## TiTaN2 in I41/amd, Sn migration by the vacancy mechanism, an ordered alloy, on N's site, paired with a vacancy of N
RPBE on r2SCAN geometries results
remark: the same calculation in r2SCAN missed its lab check; diffusion in real samples may be far faster
diffusion activation energy at the equilibrium vacancy concentration, N2 reference: 2.98 eV

## ZrC in Fm-3m, In migration by the vacancy mechanism, on Zr's site, paired with a vacancy of Zr, rich limits set by the pure elements or spontaneous vacancies, ignoring other compounds
optB86b-vdW on r2SCAN geometries results
remark: the same calculation in r2SCAN missed its lab check; a lower path may be missing; diffusion in real samples may be far faster
Ea for diffusion, equilibrium cv, Zr-rich: 10.14 eV
Ea for diffusion, equilibrium cv, C-rich: 8.95 eV

## HfN (hafnium nitride) in Fm-3m, no. 225, vacancy-mediated tin diffusion, on N's site, paired with a vacancy of N, rich limits set by the pure elements or spontaneous vacancies, ignoring other compounds
PBEsol on r2SCAN geometries results
remark: the same calculation in r2SCAN missed its lab check; diffusion in real samples may be far faster
Ea for diffusion, equilibrium cv, Hf-rich: 2.92 eV
Ea for diffusion, equilibrium cv, N-rich: 4.82 eV

## Ni3Si in Pm-3m, Mn migration by the vacancy mechanism, on Ni's site, paired with a vacancy of Ni, rich limits set by the pure elements or spontaneous vacancies, ignoring other compounds
RPBE on r2SCAN geometries results
remark: the same calculation in r2SCAN missed its lab check; an upper bound; diffusion in real samples may be far faster
Ea for diffusion, equilibrium cv, Ni-rich: 2.33 eV
Ea for diffusion, equilibrium cv, Si-rich: 1.76 eV

## AlSc in Pm-3m, no. 221, vacancy-mediated iridium diffusion, on Al's site, paired with a vacancy of Al, rich limits set by the pure elements or spontaneous vacancies, ignoring other compounds
optB86b-vdW on r2SCAN geometries results
remark: the same calculation in r2SCAN missed its lab check; the whole cell distorts, so it may depend on the cell's size; an upper bound; diffusion in real samples may be far faster
Ea for diffusion, equilibrium cv, Sc-rich: 2.82 eV
Ea for diffusion, equilibrium cv, Al-rich: 3.77 eV

## ZrN (zirconium nitride) in Fm-3m, no. 225, vacancy-mediated bismuth diffusion, on Zr's site, paired with a vacancy of Zr, rich limits set by the pure elements or spontaneous vacancies, ignoring other compounds
r2SCAN results
remark: this method missed its lab check; diffusion in real samples may be far faster
Ea for diffusion, equilibrium cv, Zr-rich: 6.15 eV
Ea for diffusion, equilibrium cv, N-rich: 3.93 eV

## Ti3SiC2 (titanium silicon carbide) in P63/mmc, no. 194, vacancy-mediated vanadium diffusion, on Si's site, paired with a vacancy of Si
r2SCAN results
remark: this method missed its lab check; diffusion in real samples may be far faster
equilibrium-vacancy diffusion activation energy with μ_Si set to bulk Si: 3.15 eV

## RuTi in Pm-3m, no. 221, vacancy-mediated osmium diffusion, on Ru's site, paired with a vacancy of Ru, rich limits set by the pure elements or spontaneous vacancies, ignoring other compounds
r2SCAN results
remark: this method missed its lab check; diffusion in real samples may be far faster
Ea for diffusion, equilibrium cv, Ru-rich: 8.08 eV
Ea for diffusion, equilibrium cv, Ti-rich: 6.38 eV